Simulation summary

Crystal	Case	Theory	Remark	Energy of the heaped or upright form less the flat-lying form [eV]
silver cluster containing 5 atoms, supported on rhodium(111)	unreacted with the surface	RPBE	the same calculation in r2SCAN+rVV10 missed its lab check	0.50
a 4-atom Mn cluster on Si(111), with one CH3 on each top Si atom	unreacted with the surface	HSE06+D3(BJ)//r2SCAN+rVV10	the same calculation in r2SCAN+rVV10 missed its lab check; another search's cluster is lower in this method; rests on an intact structure that is metastable against reacting with the surface; its magnetic state differs between methods	-0.75